Computed values

Task: estimate the RPBE//r2SCAN+rVV10 result for the etch step (*N)2(*NH)Si(NH2) + HF(g) + NH3(g) → (*N)(*NH)SiF(NH2) + *NH + NH3(g) (HF breaking the Si-N back bond (to *N), with NH3 as the proton's relay) on beta-Si₃N₄ (0001) surface bearing 6.0 NH₂ and 6.0 NH per nm² (1.50 nm² cell) (remark: not checked against measurements).
Answer: reaction energy from the separated reactants to the separated products 1.40 eV, minimum ΔE_rxn over the sites sampled (separated reactants → separated products) 0.04 eV and ΔE from separated reactants to adsorbed products, prior to desorption 1.34 eV

Q: What does HISS give for oxygen vacancy near the SiO₂/GaN(1-100) interface (0.7 Å into the amorphous SiO2 from interface 1, at a site bonded to 1 Ga + 1 Si) (remark: one site in one model; the same calculation in HSE06 missed its lab check)?
A: The effective U for charge state +1 is 1.09 eV.

Task: estimate the HSE06 (partly with r2SCAN force constants) + T-matrix result for Sb on In's site in bixbyite In2O3 (space group Ia-3) (S6-symmetric In site, charge +2) (remark: not checked against measurements; the defect's scattering is probably a little low; a charged defect's resonance can depend on the cell's size).
Answer: f_res,min from the phonon scattering phase shifts, sharp or broad resonance 3.8 THz

Q: What does DFT-PBEsol give for the band of the bend of CH bonded to two C and two Mo (mixed with the bend of CH bonded to two C and Mo; C-C stretch of CH bonded to two C and Mo; the 4th highest in wavenumber of 7 such; 2 modes per cell) at the reacting site after the step RuCp2 → Ru(C5H5)* + C5H5* on bare Mo(110) (1.1 nm² cell) (remark: such values missed their lab check in r2SCAN+rVV10; the product may have lower forms)?
A: The mean harmonic wavenumber weighted by IR intensity is 1005 cm⁻¹.

Q: What does harmonic transition-state theory on optB88-vdW//rev-vdW-DF2 give for SiBr₂* dissociation to SiBr* + Br* over Si-precovered, Si-terminated NbSi₂(10-12) (15.6 adatoms/nm²) (1.53 nm² cell) (remark: the same calculation in rev-vdW-DF2 missed its lab check on clean surfaces' barriers; the layer has a lower arrangement that the search missed; the surface itself rearranges; the layer is metastable)?
A: The log10 of the reaction probability per incident gas molecule at 300 °C is 0.0.

Q: What does LC-ωPBE-D3(BJ)/SMD//B3LYP-D4 give for the aqueous cleavage of the Si-Ge bond of Si(OH)-Ge at a corner of a ten-atom cage cut from silicon and capped with H, as on a (111) face, with Si elsewhere (a cluster model of SiGe) by HF (3 further explicit waters, etchant at 1 mol/L, associative path) (remark: this method missed its lab check; the change with temperature is unreliable; rough, as its top isn't a saddle; ωB97M-V's barriers for Ge and SiGe are far above those from measured etch rates)?
A: The decadic logarithm of the Eyring–Polanyi rate per bond in s⁻¹ at 80 °C with etchant at 1 mol dm⁻³ is -1.7.

Task: estimate the DFT-r2SCAN result for migration of the titanium interstitial in hexagonal B₂Ta (space group P6/mmm, hexagonal).
Answer: net atomic charge of Ti from Bader analysis, lowest-energy state 0.93 e, Ti magnetic moment in the lowest-energy configuration 0 μB, ground-state relaxation volume 25.3 Å³ and shortest Ti-B distance in the lowest-energy state 1.99 Å

Task: estimate the r2SCAN + harmonic transition-state theory result for a near-interface Ge dangling-bond defect backed by one Ge and two Si at SiO₂ on relaxed Si₀.₅Ge₀.₅(001) (1.4 Å into the Si0.5Ge0.5 from interface 1, total charge 0, reaction: Ge• + H2O → Ge-OH + H) (remark: one path at one site in one model; the released atom ends up bonded, not free; more than one step, with one saddle converged; only H's modes are counted; no tunnelling; not checked against measurements).
Answer: forward kinetic isotope effect, k_H/k_D, at 125 °C 7.0, forward kinetic isotope effect, k_H/k_D, at 400 °C 3.2, hydrogen-to-deuterium isotope effect on the backward reaction rate at 125 °C 2.6 and hydrogen-to-deuterium isotope effect on the backward reaction rate at 400 °C 1.8

Q: What does harmonic transition-state theory on optB88-vdW//rev-vdW-DF2 give for the surface dissociation step RuCl₂* + * → RuCl* + Cl* on Al/Ru-terminated RuAl(110) (remark: the same calculation in rev-vdW-DF2 missed its lab check on barriers; the barrier may be too low, as DFT didn't follow the whole path)?
A: The log10 k_f(200 °C) in s⁻¹ is 8.1, the log10 k_f(300 °C) in s⁻¹ is 8.8, the log10 k_f(400 °C) in s⁻¹ is 9.4 and the log10 of the site-normalized backward rate constant in s⁻¹ at unit coverages, 300 °C is 6.2.

Task: estimate the DFT-HSE06 result for a magnesium–yttrium defect pair (Mg_Hf–Y_Hf) in monoclinic HfO₂ (space group P2₁/c, monoclinic) (charge 0, spin 1/2, about C1 symmetry, nucleus: Hf with 7 O at 2.09 to 2.26 Å, 3.1 Å from the atom with the most spin) (remark: the isotropic part lacks core polarization).
Answer: ¹⁷⁷Hf A-tensor eigenvalue of smallest magnitude -6.35 MHz, ¹⁷⁷Hf A-tensor eigenvalue of intermediate magnitude -7.16 MHz and ¹⁷⁷Hf principal hyperfine coupling constant (largest in magnitude) -7.47 MHz

Q: What does DFT-HSE06 give for interstitial H (charge 0; as H on metal; nearest metals Zn at 1.7 Å, Ga at 2.1 Å, Zn at 2.8 Å, Ga at 3.2 Å and In at 3.4 Å) in amorphous InGaZnO₄ generated with a cooling rate of 3 K/ps (remark: not checked against measurements; a learned potential made the glass)?
A: The −U/2 with U = E(q+1) + E(q−1) − 2E(q), positive if this form is never stable, counting only the hydride at -1 is 2.21 eV.

Task: estimate the DFT-PBEsol result for the band of the rock of GeH3 bonded to Ge (2 modes per cell) at the reacting site after the step Ge2H6(g) → Ge2H5* + H* (at the two atoms of one dimer (bare Si and bare Si)) on otherwise H-covered Si(001)-2×1 (2.4 nm² cell) (remark: the product may have lower forms).
Answer: mean harmonic wavenumber weighted by IR intensity 437 cm⁻¹